Calculated properties

## RbMgAlF6 (F-43m)
r2SCAN0 results
calculated minimum vertical gap between the valence and conduction bands: 11.19 eV
calculated density: 3.65 g/cm³
signed distance to the hull of all other phases (positive above): 84 meV/atom

## Tl2SnF6 (P-3m1)
HSE results
calculated minimum vertical gap between the valence and conduction bands: 5.82 eV
calculated density: 6.56 g/cm³

## LiLuSe2 (R-3m)
HSE results
calculated minimum vertical gap between the valence and conduction bands: 3.87 eV
calculated density: 6.35 g/cm³
signed distance to the hull of all other phases (positive above): -54 meV/atom

## NaLu2TaO6 (R3)
HSE results
calculated minimum vertical gap between the valence and conduction bands: 5.71 eV

## TcO(SO4) (Cmc2_1)
r²SCAN results
calculated minimum vertical gap between the valence and conduction bands: 1.38 eV

## Ge4Te3Se (R3m)
HSE results
calculated minimum vertical gap between the valence and conduction bands: 0.48 eV

## CaCuP (F-43m)
HSE results
calculated minimum vertical gap between the valence and conduction bands: 1.85 eV

## delta-potassium hexafluoroaluminate
HSE results
calculated minimum vertical gap between the valence and conduction bands: 8.83 eV